Calculated properties

With DFT (PBEsol), we obtain for Rb3KThSe4 in P1 a ΔH_mix relative to K4ThSe4 (C2/m) and Rb4ThSe4 (C2/m) of 1.746 meV per atom.

Calculations on Th2Rb3K5Se8 in P1, No. 1 with r2SCAN meta-GGA yield a ΔH_mix relative to K4ThSe4 (C2/m) and Rb4ThSe4 (C2/m) of 3.764 meV per atom.

With r2SCAN meta-GGA, we obtain for Rb5K3Th2Se8 in P1 a ΔH_mix relative to K4ThSe4 (C2/m) and Rb4ThSe4 (C2/m) of 2.338 meV per atom.